Computed values

Task: estimate the DFT (PBEsol) result for the (100) surface plane of potassium cadmium chloride (K2CdCl4) in C2/m, monoclinic (5.7-Å-thick slab).
Answer: calculated E_gap 3.80 eV

Q: What does TASK give for the (110) surface plane of LiScAuAl intermetallic in F-43m, cubic (9.0-Å-thick slab)?
A: The calculated E_gap is 0.00 eV.